{"compound": "orthorhombic RhPd₂PtGe₂", "space_group": "Pmc2₁", "method": "r²SCAN", "ħω_p [eV]": 3.03, "Fermi-surface rms average of vF [×10⁵ m/s]": 4.74, "figure of merit ρ0λ [×10⁻¹⁶ Ω m²]": 26.8, "lowest Drude plasma frequency [eV]": 2.09, "highest plasma frequency ωp in any direction [eV]": 3.71, "ρλ along the most favorable axis [×10⁻¹⁶ Ω m²]": 18.6}
{"compound": "MgZr2In", "space_group": "I4/mmm", "method": "r²SCAN", "Zr 4d projected DOS at the Fermi level (states/eV per Zr atom)": 1.14, "In 5s projected DOS at the Fermi level (states/eV per In atom)": 0.010, "In 5p projected DOS at the Fermi level (states/eV per In atom)": 0.36}
{"compound": "orthorhombic ScCuGa₂", "space_group": "Pnma", "method": "r²SCAN", "formation energy [eV per atom]": -0.5}
{"compound": "orthorhombic Mg₈Pd₂Sn", "space_group": "Imm2", "method": "r²SCAN", "position of the reflectivity dip [nm]": 670, "dip reflectivity R_dip [%]": 67}
{"compound": "TaV2Ge6", "space_group": "C222", "method": "r²SCAN", "Ta 5d projected DOS at the Fermi level (states/eV per Ta atom)": 0.60, "V 3d projected DOS at the Fermi level (states/eV per V atom)": 1.06, "Ge 4s projected DOS at the Fermi level (states/eV per Ge atom)": 0.014, "Ge 4p projected DOS at the Fermi level (states/eV per Ge atom)": 0.083}
{"compound": "orthorhombic Y₃Au₂Al₉", "space_group": "Immm", "method": "r²SCAN", "colour parameter L*": 82, "colour parameter a*": -1, "CIELAB b* (+ yellow, − blue)": 1, "metric chroma C*ab": 2}
{"compound": "tetragonal VPd₁₄Sn", "space_group": "P4/mmm", "method": "r²SCAN", "Fermi-level density of states g(EF) in the presence of SOC [per eV per atom]": 1.06}
{"compound": "tetragonal Sr₂YRh₄Sn₃", "space_group": "P4̄m2", "method": "r²SCAN", "atomic volume [Å³/atom]": 23}
{"compound": "YWFe6Co5", "space_group": "Imm2", "method": "r²SCAN", "dNN(Co–Co) [angstrom]": 2.32, "dNN(Fe–Fe) [angstrom]": 2.35, "nearest-neighbour bond length d(W–Co) [angstrom]": 2.39, "nearest-neighbour bond length d(Fe–Co) [angstrom]": 2.40, "nearest-neighbour bond length d(Y–Co) [angstrom]": 2.89}
{"compound": "monoclinic RhPdB", "space_group": "C2/m", "method": "r²SCAN", "colour parameter L*": 81, "colour parameter a*": 0.00, "CIELAB b* (+ yellow, − blue)": 7, "metric chroma C*ab": 7}
{"compound": "triclinic Na₂GeOsO₆", "space_group": "P1", "method": "r²SCAN", "separation of the two highest valence bands in the VBM spin channel [eV]": 0.23}
{"compound": "Eu-123 (Ba₂EuCu₃O₇)", "method": "r²SCAN", "number of 5p electrons per barium atom in filled states": 5.9, "centroid of the occupied Ba 5p PDOS (EF = 0) [eV]": -10.85, "number of 5d electrons per europium atom in filled states": 1.2, "centroid of the occupied Eu 5d PDOS (EF = 0) [eV]": -3.59, "number of 4f electrons per europium atom in filled states": 6.3, "centroid of the occupied Eu 4f PDOS (EF = 0) [eV]": -1.19}
{"compound": "hexagonal SrMg₆In₄", "space_group": "P6̄m2", "method": "r²SCAN", "reflectivity for light of wavelength 450 nm [%]": 75, "reflectivity for light of wavelength 550 nm [%]": 69, "reflectivity for light of wavelength 633 nm [%]": 70, "reflectivity for light of wavelength 650 nm [%]": 69}
{"compound": "KCoOsP2", "space_group": "I-4m2", "method": "r²SCAN", "ħω_p [eV]": 2.78, "Fermi-surface rms average of vF [×10⁵ m/s]": 4.15, "figure of merit ρ0λ [×10⁻¹⁶ Ω m²]": 27.7, "lowest Drude plasma frequency [eV]": 1.18, "highest plasma frequency ωp in any direction [eV]": 3.30, "ρλ along the most favorable axis [×10⁻¹⁶ Ω m²]": 20.3}
{"compound": "tetragonal YCo₂Al₂", "space_group": "I4/mmm", "method": "r²SCAN", "electric field gradient Vzz at Y [×10²¹ V/m²]": 0.95, "(Vxx − Vyy)/Vzz at the Y site": 0.04}
{"compound": "Sr2NiPtN", "space_group": "P4/mmm", "method": "r²SCAN", "atomic volume [Å³/atom]": 20}